Simulation summary

hybrid DFT (HSE06) run on AuCuIn in I4mm finished: DOS within ~0.2 eV of E_F = 0.238 states/eV per atom, mean magnitude of the group velocity on the Fermi surface = 13.72 10⁵ m/s